DFT results

- Fr2ZnF4 (space group I4/mmm), oxygen-on-fluorine substitution (next to 1 Zn), 1/20 substitution: GAM (remark: doubtful: it includes the strain energy of another functional's geometry) substitution energy 4.26 eV
- Ti6PdAu (space group Pm-3), platinum-on-palladium substitution, 1/4 substitution: r2SCAN substitution energy -1.41 eV
- CsYZnSe3 (space group Cmcm), Bi substituting for Se (4-fold site), 1 in 18: PET-OMat-S (machine-learned potential) substitution energy 3.00 eV
- Rb2AcLaSe4 (space group P2/m), yttrium-on-lanthanum substitution, 1/4 substitution: PET-OMat-S (machine-learned potential) substitution energy 0.38 eV
- GaAlS3 (space group R32), phosphorus-on-sulfur substitution (site 1 of 2), 1/24 substitution: LDA (remark: doubtful: it includes the strain energy of another functional's geometry) substitution energy 2.50 eV
- TaCoNiAl (space group F-43m), zirconium-on-tantalum substitution, 1/8 substitution: HSE06 (remark: doubtful: it includes the strain energy of another functional's geometry) substitution energy -7.69 eV
- Be2HgZn3Te6 (space group Cm), sulfur-on-tellurium substitution (site 6 of 6), 1/18 substitution: r2SCAN substitution energy -0.55 eV
- CdZnSSe (space group Pmm2), boron-on-zinc substitution (site 2 of 3), 1/6 substitution: HSE06 (remark: doubtful: it includes the strain energy of another functional's geometry) substitution energy 3.51 eV
- V3Co (space group Pm-3n), Cu substituting for Co, 1 in 8: PBEsol substitution energy 1.07 eV
- Cr4VTe8 (space group P-3m1), arsenic-on-tellurium substitution (4-fold site), 1/16 substitution: HSE06 (remark: doubtful: it includes the strain energy of another functional's geometry) substitution energy 1.28 eV
- TaW2 (space group I4/mmm), molybdenum-on-tungsten substitution, 1/18 substitution: r2SCAN+SOC (remark: doubtful: it includes the strain energy of another functional's geometry) substitution energy -0.11 eV
- CsRb4I5 (space group R-3m), Ba substituting for Rb (site 2 of 2), 1 in 12: r2SCAN+D3(BJ)-ATM (remark: doubtful: it includes the strain energy of another functional's geometry) substitution energy 0.93 eV
- C40 chromium disilicide, tungsten-on-chromium substitution, 1/9 substitution: WC (remark: doubtful: it includes the strain energy of another functional's geometry) substitution energy 0.43 eV
- In4GaN5 (space group R3m), antimony-on-nitrogen substitution (site 5 of 5), 1/15 substitution: HSE06 substitution energy 3.81 eV
- diarsenic triselenide (As2Se3) (space group C2/m), niobium-on-arsenic substitution (3-fold site), 1/12 substitution: r2SCAN+rVV10 (remark: doubtful) substitution energy -0.75 eV
- hexagonal yttrium indate (space group P6_3cm), tantalum-on-yttrium substitution (site 2 of 2), 1/6 substitution: optB86b-vdW (remark: doubtful: it includes the strain energy of another functional's geometry) substitution energy 3.50 eV
- Pb3SnSe2Te2 (space group P4mm), antimony-on-tin substitution, 1/4 substitution: r2SCAN+rVV10 (remark: doubtful) substitution energy 0.97 eV
- PdGeS (space group Pca2_1), arsenic-on-germanium substitution, 1/8 substitution: PBEsol substitution energy 0.36 eV
- Ba2ScAgO4 (space group P4/mmm), calcium-on-scandium substitution, 1/4 substitution: r2SCAN substitution energy 4.77 eV
- SrV3O7 (space group Pmmn), tantalum-on-vanadium substitution (9-fold site), 1/12 substitution: PBEsol substitution energy 0.08 eV
- SrNbNO2 (space group Ima2), S substituting for N, 1 in 6: PBEsol substitution energy 0.53 eV
- HfTiAl4 (space group F-43m), zinc-on-aluminum substitution, 1/32 substitution: SCAN+rVV10 (remark: doubtful: it includes the strain energy of another functional's geometry) substitution energy -0.33 eV
- β-cobalt metal, substitutional beryllium, 1/27 substitution: SevenNet-l3i5 (machine-learned potential) substitution energy -0.49 eV
- GaAlBAs3 (space group Pm), sulfur-on-arsenic substitution (site 6 of 6), 1/24 substitution: PBEsol (remark: doubtful) substitution energy 0.50 eV
- AlAsSe3 (space group C2/m), tellurium-on-selenium substitution (next to 2 Al and 1 As), 1/18 substitution: HSE06+D3(BJ) (remark: doubtful: it includes the strain energy of another functional's geometry) substitution energy 0.85 eV
- Ta2Al (space group I4_1/amd), titanium-on-tantalum substitution (next to 6 Al and 6 Ta), 1/16 substitution: r2SCAN+SOC (remark: doubtful: it includes the strain energy of another functional's geometry) substitution energy -0.26 eV
- TiGeSe6 (space group P-1), V substituting for Ti, 1 in 4: rVV10 substitution energy 1.44 eV
- Ca2PdIn (space group P4/mmm), Hg substituting for In, 1 in 8: r2SCAN substitution energy -0.11 eV
- MgBeSn2P4 (space group I-4), indium-on-magnesium substitution, 1/4 substitution: PET-MAD-S 1.6 (machine-learned potential) substitution energy 0.75 eV
- LaIrSiP (space group P4/nmm), Co substituting for Ir, 1 in 8: PET-OMat-S (machine-learned potential) substitution energy 0.89 eV
- Sr3ScTi2O9 (space group P-3m1), lanthanum-on-strontium substitution (site 2 of 2), 1/6 substitution: PBEsol substitution energy -3.09 eV
- GeSi5 (space group Amm2), gallium-on-germanium substitution, 1/12 substitution: PBEsol substitution energy 0.30 eV